At the SG4 level, ZrGeO4 (#65) shows a polycrystalline shear wave velocity of 4.340 km s⁻¹ and a Debye temperature from elastic constants of 645.8 K. According to HSE06, In3Ga3Sb2As2P2 (#8) has a hole effective mass m_h* harmonically averaged over directions of 0.132 m₀ and an energy of mixing ΔE_mix (reference states: In3Ga3Sb2P4 and In3Ga3Sb2As4, both in space group Cm) of -2.490 meV/atom. According to vdW-DF2, YIrH6 (R-3m) (remark: without LO-TO splitting) has a highest phonon wavenumber at q = 0 (without LO–TO splitting) of 2098 cm^-1. At the HSEsol level, LaPtSn intermetallic (#187) (-3.6% biaxial strain in the (11-20) plane, other dimensions held) shows a theoretical energy gap of 0.0 eV. At the WC level, ordered Y2Hf0.5Zr0.5N3 (#12) (remark: doubtful: it includes the strain energy of another functional's geometry) shows an energy of mixing ΔE_mix (reference states: Y2HfN3 and Y2ZrN3, both in space group Immm) of -0.482 meV/atom. According to HISS, ordered Mg0.2Cd0.4Zn0.4O (#160) has a c13 of 91.64 GPa, a c33 of 246.6 GPa, a c44 of 26.99 GPa, a Poisson's ratio (Hill) of 0.374, a polycrystalline longitudinal sound velocity of 5.544 km s⁻¹ and a polycrystalline shear wave velocity of 2.490 km s⁻¹. At the rev-vdW-DF2 level, lonsdaleite (C) (#194) (started as lonsdaleite) shows a softest optical mode frequency at q = 0 (negative if unstable) of 523.4 cm^-1, an average lattice thermal conductivity at 300 K of 1691 W/(m·K), a κ_L perpendicular to c at 300 K of 1732 W/(m·K), a κ_L along the c axis at 300 K of 1609 W/(m·K) and a κ_l,avg (300 K, no isotope scattering) of 2156 W/(m·K). Experimentally, C (diamond, Fd-3m) has a thermal conductivity of 19.5 W/(cm K) (polycrystal, 298 K, CVD, 0.5 mm thick, 30 um grains, steady-state heat flow). Experimentally, C (graphite, P63/mmc) has a thermal conductivity of 2000 W/(m K) (in the basal plane, bulk) and a thermal conductivity of 5.7 W/(m K) (along c, 300 K, pyrolytic graphite). At the r²SCAN+SOC level, ZrSn2CuN (zirconium tin copper nitride) (#123) shows a volume of 19 Å^3/atom. According to PBEsol, NaLa2RuO6 (sodium lanthanum ruthenium oxide) (#12) (remark: not the ground state) has a formation energy of -2.4 eV/atom. At the r²SCAN+D4 level, ordered Zn0.4Cd0.6S0.6Se0.4 (#160) (remark: doubtful) shows an orientationally averaged electronic relative permittivity ε_r,∞ of 6.001 and a directionally averaged long-wavelength refractive index of 2.450. According to HSE06, hexagonal Ni3Sn (+0.8% biaxial strain in the (10-10) plane) (remark: without LO-TO splitting) has a highest phonon wavenumber at q = 0 (without LO–TO splitting) of 257 cm^-1. At the B1WC level, Be3Zn3S5Se (#156) (+2% biaxial strain in the (0001) plane) shows a theoretical energy gap of 3.3 eV.